{"compound": "tetragonal NbSiSe", "space_group": "P4/nmm", "system": "+1.6% biaxial strain in the (001) plane, other dimensions held", "method": "rev-vdW-DF2", "calculated E_g [eV]": 0.00}
{"compound": "trigonal Ga3Al3P4Sb2", "space_group": "P3m1", "method": "PET-OMAD-S (machine-learned potential)", "bulk modulus K [GPa]": 67}
{"compound": "monoclinic Fe2P2O7", "space_group": "C2/m", "system": "+1% uniaxial strain along [010]", "method": "r2SCAN", "magnetic moment per atom [μB/atom]": 0.73}
{"compound": "orthorhombic niobium tungsten molybdenum selenide (Nb2WMoSe8)", "space_group": "Pmm2", "method": "r²SCAN+D3(BJ)", "longest Nb–neighbour distance in the first coordination sphere [Å]": 2.581}
{"compound": "rhombohedral SiCl3", "space_group": "R-3", "system": "+2.25% shear strain between [1-100] and [11-20]", "method": "r²SCAN+D3(BJ)", "elastic strain energy [meV/atom]": 0.314, "shearing stress [GPa]": 0.152}
{"compound": "Ca2CoNi3", "space_group": "C2/m", "method": "HSE06", "remark": "doubtful: the cell isn't fully relaxed", "volume per atom [A^3/atom]": 17.2}
{"compound": "WMoN2", "space_group": "P-6m2", "system": "on the lattice of NbMoN2", "method": "r2SCAN", "v_L (polycrystal) [km s⁻¹]": 6.546, "isotropic aggregate V_S [km s⁻¹]": 3.447, "Debye temperature from elastic constants [K]": 524.6}
{"compound": "Cu2InGa4", "space_group": "C2/m", "method": "LDA", "DOS within ~0.2 eV of E_F [states/eV per atom]": 0.336}